Simulation summary

compound & space group & case & theory & remark & energy of formation for net charge -1 with the electron chemical potential at the VBM [eV] \\
\hline
HfZrO4 & P-1 & Li on Zr's site, an ordered alloy, in the growth that favours it most, with chemical potentials relative to the elements of -2.77 eV for Li and -9.04 eV for Zr & r2SCAN with HSE06 band edges & not checked against measurements & 6.01 \\